Calculated properties

| Formula | System | Functional | Remark | Gibbs free energy of the products relative to the reactants at 100 °C and 1 bar [kJ/mol] | Gibbs free energy of the products relative to the reactants at 200 °C and 1 bar [kJ/mol] | Gibbs free energy of the products relative to the reactants at 300 °C and 1 bar [kJ/mol] | Gibbs free energy of the products relative to the reactants at 400 °C and 1 bar [kJ/mol] |
|---|---|---|---|---|---|---|---|
| the gas-phase reaction MoO2Br2 + SiCl(OSiH3)3 → MoO2BrCl + SiBr(OSiH3)3 | second reactant: a molecular model of a chloride; surface modeled: silica | ωB97M-V//ωB97X-D3(BJ) | not checked against measurements | 9.7 | 9.2 | 8.6 | 8.0 |
| gas-phase ligand exchange MeCpPtMe3 + SiH$_{2}$Cl$_{2}$ → MeCpPtMe2Cl + SiH$_{2}$ClCH$_{3}$ | - | ωB97M-V//ωB97X-D3(BJ) | not checked against measurements | 11.0 | 10.1 | 9.1 | 8.0 |